compound	space group	system	functional	IP [eV]
Mg2ZnO3	No. 36	(100) slab, thickness t = 9.8 Å	HSE06	6.5